First-principles data

Crystal, Symmetry, Functional, Energy of mixing from Hf2IrGa3 and Zr2IrGa3 in the R-3m structure [meV/atom]
Hf-Zr-Ir-Ga compound HfZrIrGa3, R3m, PET-OMat-S (machine-learned potential), 1.275